First-principles data

With PBEsol, we obtain for Ba2GeN4Si [I-4, No. 82] (remark: without LO-TO splitting) an ω_max(Γ) of 856 1/cm.